First-principles data

Calculations on the (011) Al3Cu2FeZr2Hf surface (Amm2) (Zr termination above Cu) with r2SCAN yield a workfunction of 3.47 eV.
Calculations on stibiocolumbite (NbSbO4) with r2SCAN with HSE06 band edges yield a p-type pinning level above the valence band edge of 1.12 eV and an EC − EF at the n-type dopability limit of 0.97 eV.
With r2SCAN with HSE06 band edges, we obtain for V_Al in zinc aluminum sulfide (Fd-3m) (at the chemical potential limit most favorable to the defect) (remark: further charges may be stable) a defect formation energy ΔHD,q (q = +3, EF = EV) of 1.04 eV, a defect formation energy ΔHD,q (q = +2, EF = EV) of 1.23 eV, a defect formation energy ΔHD,q (q = +1, EF = EV) of 1.90 eV, a defect formation energy ΔHD,q (q = 0, EF = EV) of 3.63 eV, a defect formation energy ΔHD,q (q = -1, EF = EV) of 4.65 eV and a defect formation energy ΔHD,q (q = -2, EF = EV) of 6.22 eV.
Calculations on Be on Ga's site next to interstitial H in zinc-blende GaAs (F-43m) with HSE06 yield a binding energy for Fermi level at the valence band maximum (positive = bound) of 0.69 eV, a binding energy for Fermi level in the middle of the gap (positive = bound) of 0.69 eV, a binding energy for Fermi level at the conduction band minimum (positive = bound) of -0.19 eV and a binding energy for neutral defects (positive = bound) of 2.04 eV.
Calculations on interstitial O (O_i) diffusion in fcc elemental rhodium with r2SCAN yield a migration barrier in all three dimensions of 1.55 eV.
With r2SCAN, we obtain for interstitial Au (Au_i) diffusion in bulk 2H-tungsten(IV) sulfide (q = +1) (remark: r2SCAN's barrier changed by -0.10 eV from the smaller supercell to the larger, so it may not be converged in the cell's size) a migration barrier within the (0 0 1) plane of 0.29 eV.
Calculations on Sr_i in α-strontium carbodiimide (Pnma) with r2SCAN with HSE06 band edges (remark: further charges may be stable) yield a (+2/+1) double donor level above the valence band of 3.09 eV, a (+2/+1) double donor level below the conduction band of 1.74 eV, a (+1/0) donor level above the valence band of 3.38 eV and a (+1/0) donor level below the conduction band of 1.46 eV.
With r2SCAN, we obtain for the (001) orthorhombic molybdenum nickel boride surface (Mo termination above Mo) a workfunction of 4.57 eV.